DFT results

We ran PET-OMat-S+D3(BJ) (machine-learned potential) on Ti4Au4Al3Tl (P-43m) and found that its volume per atom is 18.9 A^3/atom.
We ran r²SCAN+SOC on Fr3CuAg2Sb2 (C2/m) and found that its calculated bandgap is 1.42 eV.
When the (010) surface plane of Ta3Mo2Rh (Cmmm) (6.7 Å thick layer) is calculated with r²SCAN+SOC, the work function φ is 4.71 eV.
We ran MACE-MPA-0 (machine-learned potential) on LiLaRhSi2 (F222) and found that its bulk elastic modulus is 93 GPa.
We ran PET-MAD-S 1.6 (machine-learned potential) on CaCuBi (P-62m) and found that its bulk elastic modulus is 52 GPa.
We ran HSE06 hybrid DFT on a V(Pd)^{0} center in Mg2PdBi (P4/mmm) (32 atoms/cell) and found that its near-Fermi-level density of states (DOS, window half-width ≈ 0.4 eV) is 0.304 states/eV per atom.
We ran GGA-PBEsol on a (11-20) film of W2C (tungsten hemicarbide) (≈10 Å thick, W → V substitution at the outermost W sites) and found that its total magnetic moment per atom is 0.15 μB per atom.
We ran r2SCAN meta-GGA on the (10-10) surface plane of Zr3CoNi2Al3 (P-62m) (17.6 Å thick layer) and found that its mean nearest-neighbor separation is 2.533 Å, its slab thickness between the outermost nuclei is 16.21 Å and its shortest nearest-neighbor distance is 2.405 Å.
When a (110) film of MnCoPtGa (≈8 Å thick, Co → Fe substitution at the outermost Co sites) is calculated with GGA-PBEsol, the work function φ is 4.82 eV.
We ran N12 on the (001) surface plane of Ca2AgGaN (P2_1/m) (22.1 Å thick layer) and found that its near-Fermi-level density of states (DOS, window half-width ≈ 0.2 eV) is 0.341 states/eV per atom.
When the (110) surface plane of Fe4IrAl5 (P4/mmm) (8.2 Å thick layer) is calculated with HISS, the calculated bandgap is 0.00 eV.
We ran vdW-DF2 on the (110) surface plane of RhPtNi2 (P4mm) (5.7 Å thick layer) and found that its total magnetic moment per atom is 0.46 μB per atom.